First-principles data

crystal & symmetry & case & functional & remark & e²qQ/h (⁹¹Zr) [MHz] & Voronoi atomic spin population ρ [electrons] \\
\hline
HfZrO4 & Pc & Sr on Hf's site, polar orthorhombic phase, Hf and Zr in alternate (001) planes, charge -1, spin 1/2, about C1 symmetry, nucleus: Zr with 7 O at 2.01 to 2.35 Å, 2.1 Å from the atom with the most spin & PBEsol on HSE06 geometries & this charge is never the stable one & -12.5 & -0.008 \\